Calculated properties

r²SCAN gives tetragonal InRuZr2 [P4/mmm, #123] a volume of 19.9 A^3/atom. vdW-DF-cx predicts that tetragonal Au2GeHgTe4 [I-42m, #121] has a calculated E_gap of 0.00 eV. r2SCAN-L gives monoclinic AuBaCuF6 [C2, #5] a magnetic moment of 0.00 μ_B/atom. r²SCAN gives cubic AlInLaY [F-43m, #216] (at the lattice parameters of LaYInZn) an average distance from each atom to its closest neighbor of 3.274 Å and an average Al-site bond length (8 nearest neighbors) of 3.274 Å.